Computed values

When C12H11FeNO5S (P-1, #2) is calculated with r²SCAN+rVV10, the nearest neighbours (H–O) is 0.98 Å, the nearest neighbours (H–C) is 1.08 Å, the nearest neighbours (C–O) is 1.15 Å, the nearest neighbours (N–C) is 1.34 Å, the nearest neighbours (C–S) is 1.75 Å and the nearest neighbours (Fe–C) is 1.75 Å.
We ran r2SCAN on Ti4MnBi2 (I4/mcm) and found that its nearest neighbours (Mn–Mn) is 2.52 Å, its nearest neighbours (Ti–Mn) is 2.58 Å and its nearest neighbours (Ti–Bi) is 2.91 Å.
When NiPtCuSn (F-43m) is calculated with r2SCAN, the nearest neighbours (Ni–Cu) is 2.66 Å, the nearest neighbours (Ni–Sn) is 2.66 Å and the nearest neighbours (Pt–Cu) is 2.66 Å.
We ran r2SCAN on RaLi3As2 (C2/m, #12) and found that its nearest neighbours (As–As) is 2.52 Å, its nearest neighbours (Li–As) is 2.61 Å, its nearest neighbours (Li–Li) is 2.69 Å and its nearest neighbours (Ra–As) is 3.40 Å.
When CuPd6Sr2Ge (C2/m, #12) is calculated with r2SCAN, the nearest neighbours (Pd–Ge) is 2.44 Å, the nearest neighbours (Pd–Cu) is 2.53 Å and the nearest neighbours (Sr–Pd) is 3.15 Å.
When Au2SbTe2 (P-3m1, #164) is calculated with r²SCAN+rVV10, the nearest neighbours (Au–Te) is 2.76 Å and the nearest neighbours (Au–Sb) is 2.87 Å.
We ran r2SCAN on Sn3Ti5Si (P63/mcm, #193) and found that its nearest neighbours (Ti–Si) is 2.53 Å, its nearest neighbours (Ti–Ti) is 2.75 Å and its nearest neighbours (Ti–Sn) is 2.85 Å.
When Nb2Ta4C3P3 (C2/c, #15) is calculated with r2SCAN, the nearest neighbours (Ta–C) is 2.21 Å, the nearest neighbours (Nb–C) is 2.24 Å and the nearest neighbours (Ta–P) is 2.56 Å.
We ran r2SCAN on La8Sn2Ge (C2/m) and found that its nearest neighbours (La–Ge) is 3.04 Å and its nearest neighbours (La–Sn) is 3.35 Å.
We ran r²SCAN+U on Ce3Na5O8 (R-3m, #166) and found that its nearest neighbours (Ce–O) is 2.28 Å and its nearest neighbours (Na–O) is 2.44 Å.
When Sb2AsP (R3m, #160) is calculated with r²SCAN+rVV10, the nearest neighbours (Sb–P) is 2.64 Å and the nearest neighbours (Sb–As) is 2.70 Å.
When AlInAu2Sc2Li2 (P-4m2, #115) is calculated with r2SCAN, the nearest neighbours (Au–Al) is 2.75 Å, the nearest neighbours (Sc–Au) is 2.75 Å, the nearest neighbours (Li–Sc) is 2.78 Å and the nearest neighbours (Li–In) is 2.85 Å.